Calculated properties

InPbS (No. 166) (pressurized to 2 GPa) was studied in rev-vdW-DF2, where its density of states N(E) averaged over approximately E$_F$ ± 0.2 eV equals 0.542 states/eV per atom.
Within GGA-PBEsol, L12 Au3Pd (Pm-3m) (remark: doubtful) is found to have a density of states N(E) averaged over approximately E$_F$ ± 0.2 eV of 0.323 states/eV per atom.
Nb2WCN2 (P3m1, #156) (+1.6% uniaxial strain parallel to [0001]) was studied in revTPSS, where its density of states N(E) averaged over approximately E$_F$ ± 0.2 eV equals 0.146 states/eV per atom.
Within LDA, HfSnSe$_2$Te$_2$ (No. 6) ((100) biaxial strain, ε$_∥$ = +2.4%, ε$_⊥$ = 0) (remark: doubtful) is found to have a density of states N(E) averaged over approximately E$_F$ ± 0.2 eV of 0.305 states/eV per atom.
A 2D form of CaGeSe$_3$ was studied in GGA-PBE, where its density of states N(E) averaged over approximately E$_F$ ± 0.2 eV equals 0.749 states/eV per atom.
A 2D form of LaI$_2$ (+3.2% in-plane biaxial strain) was studied in GGA-PBE, where its density of states N(E) averaged over approximately E$_F$ ± 0.2 eV equals 0.453 states/eV per atom.
Within LDA, ordered In$_{0.5}$Al$_{0.5}$P (No. 166) is found to have a density of states N(E) averaged over approximately E$_F$ ± 0.2 eV of 0.480 states/eV per atom and an average electron speed at the Fermi level of 5.949 10⁵ m/s.
Within r²SCAN, VNbO$_4$ (No. 65) (pressurized to 16 GPa) is found to have a density of states N(E) averaged over approximately E$_F$ ± 0.2 eV of 0.397 states/eV per atom, a spin polarization near the Fermi level of 80.05 % and a largest local magnetic moment (spin contribution) of 1.514 μB.